Calculated properties

r2SCAN meta-GGA run on sodium lutetium sulfide (space group No. 166) finished: pressure coefficient of the highest zone-center phonon frequency = 4.78 cm⁻¹ per GPa, Grüneisen parameter γ of the highest Γ-point mode = 0.84, pressure derivative of the highest Raman-active phonon frequency = 4.78 cm⁻¹ per GPa, smallest zone-centre mode Grüneisen parameter γ_i (ω > 50 cm⁻¹) = 0.75, bulk modulus from hydrostatic compression = 51 GPa, maximum zone-center phonon frequency without the nonanalytic correction = 290 1/cm